Calculated properties

r2SCAN+rVV10 predicts that a Cl atom (bonded to 3 Ir of the surface) of reacted SiCl2 (split into ClSi (on Ir) and Cl (on Ir)) on clean Ir(111) surface (coverage 0.98 per nm²) (remark: other products may be lower) has a shortest adsorbate–surface Cl–Ir distance of 2.46 Å, a max. Cl-Ir bond length (adsorbate-substrate) of 2.50 Å and a Δz above the uppermost heavy atom of the adsorbate-free surface of 1.9 Å.